With DFT-r2SCAN, we obtain for BaMg2Zn2Ge2 [R-3m] a ΔHf of -0.33 eV/atom.